## baddeleyite (ZrO2), Ga–Ge defect pair (Ga_{Zr}–Ge_{Zr}), charge state -1
r2SCAN meta-GGA results
Bader atomic charge at a single Zr site (distance to defect centre: 4.2 Å): 2.66 e
Bader atomic charge at a single O site (distance to defect centre: 4.4 Å): -1.32 e
Bader atomic charge at a single Zr site (distance to defect centre: 5.5 Å): 2.66 e
Bader atomic charge at a single O site (distance to defect centre: 7.0 Å): -1.31 e

## beta-Ga2O3 (space group C2/m), Li on Ga's site next to Zr on Ga's site, charge -1, on the Ga site with 6 O at 1.94 to 2.07 Å, atom: Zr with 6 O at 1.94 to 2.28 Å, part of the defect
r2SCAN meta-GGA results
ground-state Bader charge of Zr: 2.65 e